First-principles data

CaIn<sub>2</sub>Te<sub>4</sub> (I-4) was studied in r2SCAN+rVV10, where its calculated band gap equals 1.81 eV.
Within r2SCAN+U+rVV10, delafossite AgFeO2 (R-3m) is found to have a total magnetic moment per atom of 0.00 μB/atom.
Within DFT (r2SCAN), CsLuCd<sub>3</sub>S<sub>5</sub> (R3m) is found to have a total magnetic moment per atom of 0.00 μB/atom.
Mn2BeB5 (Cm) was studied in DFT (r2SCAN), where its total magnetic moment per atom equals 0.00 μB/atom.
PtRh2O4 (P2/m) was studied in DFT (r2SCAN), where its density ρ equals 9.40 g cm⁻³, its energy relative to competing phases equals 137 meV/atom, its cohesive energy of the solid equals 4.67 eV atom⁻¹ and its electronic DOS g(E<sub>F</sub>) equals 0.50 per eV per atom.
Within r2SCAN+U, KNiFeF<sub>6</sub> (P4mm) is found to have an atomic volume of 13.8 A^3/atom.
Within r2SCAN+rVV10, RbLaCdTe<sub>3</sub> (Cmcm) is found to have an atomic volume of 37.4 A^3/atom.
Within DFT-PBE, La<sub>2</sub>Th<sub>3</sub>O<sub>9</sub> (P-3m1) is found to have an E<sub>f</sub> of -3.70 eV atom⁻¹.
Within DFT (r2SCAN), Tl2Cr9MoS16 (P-1) is found to have a total magnetic moment per atom of 0.00 μB/atom.
Within r2SCAN+U, CuVF8 (C2/m) (metal: Li, role: cathode) is found to have a V<sub>avg</sub> (vs. Li, lower cutoff 1.5 V) of 3.44 V, a specific capacity for lithium down to 1.5 V of 805 mAh/g and a volume change on Li uptake down to 1.5 V of 7 %.
Within DFT-PBE, MnPt<sub>2</sub>B (C2/m) is found to have an atomic volume of 13.3 A^3/atom.
Ac2CuO4 (I4/mmm) was studied in hybrid DFT (HSE06), where its atomic volume equals 14.5 A^3/atom.
Within PBEsol+DMFT at 600 K, Ca9FeO10 (R-3m) (double counting: following, kelvin: 600) is found to have a magnetic-ion contribution to the states at the poorer edge of the DMFT gap (0 if there is no gap or a wide band sets it) of 11 %.
NaPrMn<sub>2</sub>O<sub>6</sub> (Pmn2<sub>1</sub>) was studied in DFT (r2SCAN) (remark: 4f moments left out), where its site magnetic moment (max.) equals 2.39 μ_B, its spontaneous magnetization equals 0.00 T and its energy by which FM order is favored over the best competing order equals -55 meV per magnetic atom.
CsAgMgSe<sub>2</sub> (I-4m2) was studied in HSEsol, where its calculated band gap equals 2.31 eV.
Within DFT-PBE, HfNb<sub>2</sub>N<sub>2</sub> (R-3m) is found to have an atomic volume of 13.0 A^3/atom.
TiCoNi<sub>2</sub> (P6<sub>3</sub>/mmc) was studied in DFT (r2SCAN), where its E<sub>f</sub> equals -0.35 eV atom⁻¹.
Within DFT (r2SCAN), BaAg<sub>3</sub>(PO<sub>4</sub>)<sub>2</sub> (C2/m) is found to have an atomic volume of 13.6 A^3/atom.
CaBiCl<sub>2</sub> (R-3m) was studied in hybrid DFT (HSE06), where its calculated band gap equals 1.08 eV.
Within DFT (r2SCAN), Zr<sub>13</sub>Co<sub>14</sub>Sn<sub>7</sub>Te<sub>6</sub> (R3) is found to have a density ρ of 8.16 g cm⁻³, an energy relative to competing phases of -13 meV/atom and a cohesive energy of the solid of 5.02 eV atom⁻¹.
Mn3OsN (Pm-3m) was studied in DFT (r2SCAN), where its E<sub>f</sub> equals -0.23 eV atom⁻¹.
Within DFT (r2SCAN), MnCoAs (Pnma) is found to have a density ρ of 7.48 g cm⁻³, an energy relative to competing phases of 82 meV/atom, a cohesive energy of the solid of 3.86 eV atom⁻¹ and an electronic DOS g(E<sub>F</sub>) of 0.65 per eV per atom.
Within hybrid DFT (HSE06), CaBeAs<sub>2</sub> (Imm2) is found to have a calculated band gap of 0.42 eV.
Within DFT (r2SCAN), NbW<sub>9</sub> (P4/mmm) is found to have a bulk elastic modulus of 304 GPa.